| Compound | Space group | Method | Color coordinate L* | CIE 1976 a* coordinate | CIELAB yellow-blue coordinate b* | Colour coordinate C* (CIELAB) |
|---|---|---|---|---|---|---|
| LiNi2Si | Fm-3m | r²SCAN | 75 | 1 | 6 | 7 |